| Compound | System | Method | Remark | Ru-H bond length within the adsorbate [Å] | C-H bond length within the adsorbate [Å] |
|---|---|---|---|---|---|
| Ru(EtCp)2 adsorbed on Ru(10-15) precovered with 1.2 (EtCp) per nm² | 1.69 nm² cell | rev-vdW-DF2 | an adsorbate's ring lies on the surface, and has nearly left its metal; an adsorbed state may be short-lived | 1.86 | 1.17 |